Computed values

We ran HSE06 on interstitial Si in B-niobia [C2/c, monoclinic] (remark: a lower state may be missing; this method missed its lab check on levels) and found that its zero-phonon line (ZPL) for hole capture at q = +3 is 3.31 eV, its relaxation energy for hole capture in charge state +3 is 1.04 eV, its mean phonon energy Eph for capture of a hole by the +3 charge state is 83 meV, its lower-bound estimate of the Huang–Rhys parameter S for hole trapping in charge state +3 is 12.5, its classical barrier for nonradiative hole capture in charge state +3 is 1.24 eV and its emission peak energy for radiative hole capture in charge state +3 is 2.27 eV. We ran DD-RSH-CAM on substitutional Li on the Sn site in rutile stannic oxide and found that its zero-phonon line (ZPL) for hole capture at q = -2 is 2.79 eV, its relaxation energy for hole capture in charge state -2 is 1.30 eV, its mean phonon energy Eph for capture of a hole by the -2 charge state is 55 meV, its lower-bound estimate of the Huang–Rhys parameter S for hole trapping in charge state -2 is 23.5, its classical barrier for nonradiative hole capture in charge state -2 is 0.43 eV and its emission peak energy for radiative hole capture in charge state -2 is 1.50 eV.